First-principles data

RbCsH4N2 (Pm, #6), +3% biaxial strain in the (001) plane, other dimensions held
functional: PET-MAD-S 1.6+D3(BJ) (machine-learned potential)
energy relative to the unstrained cell: 2.790 meV/atom
mean in-plane stress, positive in tension: 0.891 GPa